r2SCAN predicts that a (101̄0)-oriented surface of trigonal Cu₁₈MnSr₁₇P₁₈ (P3m1) has a surface energy of 0.8 J/m2.

r2SCAN gives the (130) surface of CaTi4N6 (Cmcm) a surface energy of 1.3 J/m2.

the RPA on formation and cohesion (on r2SCAN's orbitals) gives HfZr2N (Cmc21) (remark: from hcp Zr) a formation energy in the random phase approximation of -0.96 eV atom⁻¹.

r2SCAN predicts that a (0001)-oriented surface of rhombohedral Hf₄C₃ (R3̄m) (remark: on (0001), with the saddle 0.67 eV below the gas) has a DFT-r2SCAN reaction barrier for H₂O dissociation starting from the free molecule and clean surface of 0.00 eV.

r2SCAN+rVV10 gives orthorhombic AlHf₃N (Cmcm) a volumetric mass density of 11.61 g/cm^3, a formation energy ΔEcp relative to the most competing phases of -34 meV per atom, a cohesion energy of 6.80 eV atom⁻¹ and an electronic density of states at the Fermi level N(EF) of 0.46 per eV per atom. As measured, AlHf3N (phase not stated) has a density of 11.2 g/cm³ (ceramic).

r2SCAN+rVV10 predicts that tetragonal Y₄As₃Se (I4/mmm) has a cell volume per atom of 24 Å³/atom.

r2SCAN gives hexagonal BiPdBa (P6̄m2) a calculated Eg of 0.0 eV.

r2SCAN predicts that Al4GeC4 (P63mc) has a bulk modulus of 173 GPa.

r2SCAN gives monoclinic MgPb₂Ba₃O₈ (Pm) a cell volume per atom of 17 Å³/atom.

the study of a defect (r2SCAN+rVV10, against HSE06's band edges) gives a Se-for-Cl substitution (Se_Cl) in orthorhombic Sn₂Cs₂ICl₅ (Amm2) a defect formation enthalpy at mid-gap EF under the growth conditions most favourable to the defect of -0.13 eV and a defect formation energy at mid-gap on the lowest-energy site under the most favorable growth conditions of -0.13 eV.

r2SCAN predicts that Cu2Se3 (Fdd2) has a formation energy per atom of -0.1 eV atom⁻¹.

r2SCAN gives a (102)-oriented surface of tetragonal V₅SiC₂ (I4/mcm) a workfunction of 4.2 eV.

DD-RSH-CAM with spin-orbit coupling predicts that CdGaSbSe (Pca21) has a calculated bandgap difference (lowest direct − fundamental, DD-RSH-CAM) of 0.00 eV.

HSE06 gives Ba2OBr2 (Ibam) a calculated minimum direct band gap of 4.78 eV, a calculated band gap including spin-orbit coupling of 4.61 eV, a volumetric mass density of 4.67 g/cm^3 and a formation energy ΔEcp relative to the most competing phases of -36 meV per atom.

r2SCAN, without spin-orbit coupling, over all directions predicts that monoclinic Al₂InAs₃ (Cc) has an electron band mass of 0.12 m_e.

r2SCAN predicts that interstitial Cl (Clᵢ) in trigonal AlGa₂Pt₂ (P3̄m1) (remark: with the framework broken) has a binding energy Eb of one inserted Cl atom of -2.14 eV.

r2SCAN gives a (101)-oriented surface of tetragonal GaNi₄Fe₃ (I4/mmm) a surface energy of 1.9 J/m2.

r2SCAN+D4 predicts that rhombohedral Sb₂AsSe₂ (R3̄m) has a cell volume per atom of 26 Å³/atom.

PBEsol predicts that orthorhombic V₂LiN₃ (Cmcm) has a formation energy per atom of -1.1 eV atom⁻¹.

r2SCAN predicts that Na2GeSe3 (P21/c) has a formation energy per atom of -0.9 eV atom⁻¹.

r2SCAN gives CaAu3Ga3 (P21/m) a bulk modulus of 86 GPa.

r2SCAN predicts that AlB2-type HfB₂ has a volumetric mass density of 11.21 g/cm^3, a cohesion energy of 7.32 eV atom⁻¹ and an electronic density of states at the Fermi level N(EF) of 0.088 per eV per atom. In experiments on it, the density is 11.2 g/cm³ (AlB2 type, X-ray density) and the cohesive energy is 494 kcal/mol (derived from formation enthalpy at 298 K).

r2SCAN predicts that tetragonal CoCeSb₂ (P4/nmm) has a formation energy per atom of -0.7 eV atom⁻¹.

r2SCAN+rVV10 predicts that trigonal Bi₂Se (P3̄m1) has a formation energy per atom of -0.2 eV atom⁻¹.